Compound	Space group	System	Functional	Result	expt.
bismuth(III) selenide	-	atomically thin sheet, two layers, turned 180°, Se over Bi	TPSS	ionisation energy 5.64 eV	-
CsAgO	Cmcm	-	HSE06@PBE	calculated bandgap energy 2.59 eV	-
copper iodide	-	atomically thin sheet, two layers, turned 180°, I over I	r2SCAN+D3(BJ)	EA 2.62 eV	-
In2AlGaSSe3	P3m1	2 + 2 superlattice	PBE+D3(BJ)	density 4.773 g/cc; average nearest-neighbor distance ⟨dNN⟩ 2.533 Å; a-axis length 3.831 Å; c 32.59 Å; avg. distance from Ga to its 4 NNs 2.499 Å; avg. distance from Al to its 4 NNs 2.490 Å	-
RuRhCo2	P3m1	-	DFT-PBE	D(E) averaged from about 0.4 eV below to about 0.4 eV above EF 1.113 states/eV per atom; spin polarization P close to the Fermi level -9.92 %; largest on-site spin moment 1.672 μ_B	-
C15 HfCo2	Fd-3m	-	DFT-PBE	density 12.08 g/cc; average nearest-neighbor distance ⟨dNN⟩ 2.573 Å; a-axis length 6.882 Å; avg. distance from Co to its 6 NNs 2.433 Å	a = 6.918 Å (C15 Cu2Mg type)
SrCaCo2O4	P4/mmm	2 + 2 superlattice	BLYP	mean atomic volume 13.1 Å3/atom	-
gallium selenide	-	atomically thin sheet	PBEsol+D3(BJ)	EA 3.61 eV	-
HfTiZr2N4	P-6m2	2 + 2 superlattice	DFT (r2SCAN)	calculated bandgap energy 0.00 eV	-
LaLuTa2O8	C2	1 + 1 superlattice	DFT-PBE	density 8.548 g/cc; average nearest-neighbor distance ⟨dNN⟩ 1.984 Å; a-axis length 7.103 Å; b 11.21 Å; c 5.124 Å; lattice angle β of the conventional cell 130.1 °	-
NiPd	P-3m1	4 + 4 superlattice	PET-OMat-S (machine-learned potential)	mean atomic volume 13.3 Å3/atom	-
TaSe2	-	sheet	r2SCAN+rVV10	electron work function 5.57 eV	-
MoVS4	P-6m2	-	vdW-DF-cx	D(E) averaged from about 0.4 eV below to about 0.4 eV above EF 0.354 states/eV per atom; spin polarization P close to the Fermi level -10.19 %; largest on-site spin moment 0.472 μ_B	-
Bi2Se2Te	-	atomically thin sheet, two layers, parallel, Se over Te	r2SCAN+D3(BJ)	a-axis length 4.226 Å; average nearest-neighbor distance ⟨dNN⟩ 2.940 Å; thickness between the outermost atoms 17.22 Å; interlayer separation d (center to center) 9.963 Å	-
Ti2MoWCN	Pmm2	2 + 2 superlattice	DFT-PBE	ΔEf -0.60 eV/atom	-
L12 NbCo3	Pm-3m	-	WC	D(E) averaged from about 0.4 eV below to about 0.4 eV above EF 1.079 states/eV per atom	-